Simulation summary

1. calomel (HgCl): r2SCAN+rVV10 mn* parallel to the (001) plane 0.97 m_e, electron mass parallel to the c-axis 0.35 m_e
2. F1 O5 V3 (Pc, No. 7): r2SCAN+U electron effective mass me* at 25° to [101] 3.5 m_e, electron effective mass me* at 20° to [10−1] 4.3 m_e, electron m* (∥ b) 4.3 m_e
3. Er1 Ho2 O6 Rb3 (C2/m, No. 12): r2SCAN electron effective mass along a 0.55 m_e, electron m* (∥ b) 0.55 m_e, effective electron mass along c* 0.64 m_e
4. Tl5Nb2S4Br9 (Immm): r2SCAN+rVV10 electron effective mass along a 1.3 m_e, electron m* (∥ b) 3.9 m_e, electron mass parallel to the c-axis 41 m_e
5. RaBi2F8 (C2/m): r2SCAN effective electron mass along c* 0.57 m_e, electron m* (∥ b) 1.7 m_e, electron effective mass along a 3.5 m_e
6. N1 Nb1 O1 (C2/m, No. 12): r2SCAN electron m* (∥ b) 0.53 m_e, electron effective mass me* at 19° to [101] 1.4 m_e, electron effective mass me* at 18° to [10−1] 7.5 m_e
7. ordered Ba0.2Sr0.8H2 (R-3m, No. 166): r2SCAN mn* parallel to the (001) plane 0.54 m_e, electron mass parallel to the c-axis 0.85 m_e
8. B1 F4 H5 N2 (C2/c, No. 15): r2SCAN+rVV10 mn* at 8° to the bc-plane normal 0.69 m_e, electron m* (∥ b) 1.3 m_e, electron effective mass me* at 8° from c 1.4 m_e
9. Ca1 Hg1 Na2 Sb2 (Pmc21, No. 26): r2SCAN+rVV10 electron effective mass along a 0.080 m_e, electron mass parallel to the c-axis 0.11 m_e, electron m* (∥ b) 0.24 m_e
10. Cs1 F6 In1 Pb1 (Imma, No. 74): r2SCAN electron effective mass along a 0.91 m_e, electron m* (∥ b) 1.0 m_e, electron mass parallel to the c-axis 1.3 m_e
11. Cl2 La2 Si1 (P-3m1, No. 164): r2SCAN+rVV10 mn* parallel to the (001) plane 0.33 m_e, electron mass parallel to the c-axis 0.62 m_e
12. Sr4CrMoO8 (C2/m): r2SCAN+U electron effective mass along [101] 1.3 m_e, electron effective mass along [10−1] 12 m_e, electron m* (∥ b) 18 m_e
13. Ba2ThMoO6 (I4/m): r2SCAN+U mn* parallel to the (001) plane 0.75 m_e
14. C11H15Cl6NO3 (P21, No. 4): r2SCAN+rVV10 electron m* (∥ b) 0.94 m_e
15. beta-In(IO3)3: r2SCAN+rVV10 mn* parallel to the (001) plane 1.0 m_e, electron mass parallel to the c-axis 1.0 m_e
16. Cl3 Ti1 (P31, No. 144): r2SCAN+U+rVV10 mn* parallel to the (001) plane 9.8 m_e